{"compound": "Fe₃Zn₃C", "space_group": "Pbcm", "method": "DFT-PBEsol", "formation energy [eV per atom]": 0.0}